DFT results

We ran DFT-r2SCAN on an O atom (bonded to 1 In, 1 Ga and 1 Zn; 3.62 Å from the defect) at an O vacancy holding one H (charge +1; as H on metal; the missing O was bonded to 1 In and 2 Zn; nearest metals Zn at 1.8 Å, In at 2.2 Å, Zn at 2.9 Å, Ga at 3.1 Å and Ga at 3.2 Å) in amorphous InGaZnO4 of low density (5.24 g/cm³) (remark: such values missed their lab check; a learned potential made the glass) and found that its nuclear quadrupole coupling constant C_Q of ¹⁷O is 4.26 MHz and its electric-field-gradient (EFG) asymmetry η is 0.63.
When an O atom (bonded to 3 In and 1 Ga; 3.74 Å from the defect) at an O vacancy holding one H (charge -1; as H on metal; the missing O was bonded to 2 In and 2 Zn; nearest metals Zn at 1.8 Å, Zn at 1.9 Å, In at 2.1 Å, In at 2.5 Å and Zn at 3.6 Å) in amorphous multicomponent oxide with In, Ga and Zn cations in a mole ratio of 4:2:3 is calculated with HSE06 on r²SCAN geometries (remark: such values missed their lab check; a learned potential made the glass; it may ionize in a larger cell; metals trap two of the electrons, and in HSE06 such forms are almost never as stable as charge +1), the nuclear quadrupole coupling constant C_Q of ¹⁷O is 1.86 MHz.
We ran HSE06 on r²SCAN geometries on an O atom (bonded to 2 Ga and 1 Zn; to 1 In, 2 Ga and 1 Zn without the defect; 1.97 Å from the defect) at interstitial H (charge -1; as a hydroxyl; nearest metals Ga at 2.4 Å, Ga at 2.7 Å, In at 2.7 Å, Ga at 2.8 Å and Ga at 3.1 Å) in amorphous multicomponent oxide with In, Ga and Zn cations in a mole ratio of 2:1:1 (remark: such values missed their lab check; a learned potential made the glass; the structure isn't a minimum in HSE06; it may ionize in a larger cell; metals trap two of the electrons, and in HSE06 such forms are almost never as stable as charge +1) and found that its nuclear quadrupole coupling constant C_Q of ¹⁷O is 4.08 MHz.
When an O atom (bonded to 3 Ga; to 1 In and 3 Ga without the defect; 3.28 Å from the defect) at an O vacancy (charge +2; the missing O was bonded to 1 In and 2 Ga; nearest metals Ga at 2.4 Å, In at 2.5 Å, Ga at 2.9 Å, Ga at 2.9 Å and Ga at 3.3 Å) in amorphous multicomponent oxide with In, Ga and Zn cations in a mole ratio of 1:4:1 is calculated with HSE06 on r²SCAN geometries (remark: such values missed their lab check; a learned potential made the glass), the nuclear quadrupole coupling constant C_Q of ¹⁷O is -3.33 MHz.
When an O atom (bonded to 1 In, 1 Ga and 2 Zn at 1.86 to 2.24 Å) in amorphous multicomponent oxide with In, Ga and Zn cations in a mole ratio of 2:1:3 (defect-free quenched configuration #2) is calculated with r²SCAN with semicore states (remark: such values missed their lab check; a learned potential made the glass), the nuclear quadrupole coupling constant C_Q of ¹⁷O is -2.44 MHz.
We ran LAK on r²SCAN geometries on an O atom (bonded to 3 Ga; 2.53 Å from the defect) at interstitial H (charge -1; as a hydroxyl; nearest metals Zn at 2.3 Å, Ga at 2.4 Å, Ga at 2.4 Å, In at 2.8 Å and In at 3.2 Å) in amorphous multicomponent oxide with In, Ga and Zn cations in a mole ratio of 1:3:2 (remark: such values missed their lab check; a learned potential made the glass; metals trap two of the electrons, and in HSE06 such forms are almost never as stable as charge +1; includes a lasting rearrangement of the glass) and found that its nuclear quadrupole coupling constant C_Q of ¹⁷O is 3.87 MHz.
When an O atom (bonded to 1 In, 1 Ga and 1 Zn; 3.56 Å from the defect) at interstitial H (charge +1; as a hydroxyl; nearest metals Zn at 2.5 Å, Zn at 2.5 Å, In at 2.7 Å, Ga at 2.9 Å and Zn at 3.0 Å) in amorphous In-Ga-Zn oxide (In:Ga:Zn = 1:3:6) is calculated with HSE06 on r²SCAN geometries (remark: such values missed their lab check; a learned potential made the glass; the structure isn't a minimum in HSE06), the nuclear quadrupole coupling constant C_Q of ¹⁷O is 5.79 MHz.
We ran DFT-r2SCAN on an O atom (bonded to 1 In and 3 Zn; to 1 In and 4 Zn without the defect; 2.88 Å from the defect) at an O vacancy holding one H (charge +1; as H on metal; the missing O was bonded to 2 In, 1 Ga and 1 Zn; nearest metals In at 2.0 Å, In at 2.2 Å, Ga at 2.3 Å, Zn at 2.9 Å and Ga at 3.3 Å) in amorphous multicomponent oxide with In, Ga and Zn cations in a mole ratio of 3:1:2 (remark: such values missed their lab check; a learned potential made the glass) and found that its nuclear quadrupole coupling constant C_Q of ¹⁷O is 1.74 MHz and its electric-field-gradient (EFG) asymmetry η is 0.37.